ωB97X-D3(BJ) predicts that the activated complex in the gas-phase protolytic reaction between SiH(CH₃)₃ and HBr that yields SiHBr(CH₃)₂ and CH₄ (on the singlet potential energy surface) has a r_H–C (forming bond) of 1.23 Å and a Mayer bond order (MBO) of the H–C bond being formed of 0.53. ωB97X-D3(BJ) gives the reactant complex of the gas-phase protolysis Rh(cod)Cp + HBr → Rh(cod)Br + CpH (singlet; cod: 1,5-cyclooctadiene) a r(H–C) for the bond made in the reaction of 2.63 Å and a H-C MBO (bond formed on reaction) of 0.00. ωB97X-D3(BJ) predicts that the transition state of the gas-phase protolysis Ru(CH3)Cp(CO)2 + CH3OH → Ru(CH3O)Cp(CO)2 + CH4 (step 2 of 2 along the singlet reaction coordinate) has a r(H–C) for the bond made in the reaction of 1.10 Å and a H-C MBO (bond formed on reaction) of 0.99. ωB97X-D3(BJ) gives the activated complex in the gas-phase protolytic reaction between AlH(CH₃)Cl and HCl that yields AlHCl₂ and CH₄ (on the singlet potential energy surface) a r_H–C (forming bond) of 1.65 Å and a Mayer bond order (MBO) of the H–C bond being formed of 0.21.